* InGaZnO4 (space group P2/m), Ga on Zn's site next to a vacancy of O, with its cations ordered, on the O site with 2 Ga + 2 Zn neighbours at a mean 1.99 Å, net spin 1 μB at charge +2 and 0 μB at charge +1, in a metastable form at charge +2: HISS (remark: one charge is never the lowest (negative U); the pair isn't bound at some charges; this method missed its lab check) transition level above valence band (+2/+1) 2.34 eV, transition level below conduction band (+2/+1) 1.71 eV
* gaseous trihydrido(trimethylamine)aluminium (AlH3(NMe3)), C atom (bonded to 3 H and N; one of 3 alike), isolated molecule: r2SCAN ΔSCF on r2SCAN+rVV10 geometries (remark: its lab check passed, but lacked some of these elements) core-level C 1s binding energy (from the vacuum level, calibrated to one measured line) 292.14 eV, core-level C 1s binding-energy shift (relative to C bonded to 4 H in gaseous CH4) 1.30 eV, initial-state part of the C 1s shift (relative to C bonded to 4 H in gaseous CH4) 1.95 eV, final-state (screening) part of the C 1s shift (relative to C bonded to 4 H in gaseous CH4) -0.65 eV
* 4H-SiC (space group P63mc), interstitial B, in its lowest form at each charge: DFT-HSE06 (remark: not checked against measurements) transition level above valence band (+2/+1) 1.44 eV, pressure coefficient of the transition level's height above the valence band (+2/+1) -1 meV/GPa, pressure coefficient of the transition level's depth below the conduction band (+2/+1) 3 meV/GPa
* O-deficient, Zn-doped monoclinic Hf0.5Zr0.5O2 (P21/c), 3.12% of cation sites holding Zn and 1.56% of O sites empty for charge neutrality, clamped to the polar phase's (001) plane at 0% biaxial strain, in its own lowest orientation, one quasi-random Zr16Hf15ZnO63 cell: r2SCAN+rVV10 (remark: not checked against measurements) shortest edge of the pseudocubic cell 5.038 Å, middle edge of the pseudocubic cell 5.243 Å, longest edge of the pseudocubic cell 5.269 Å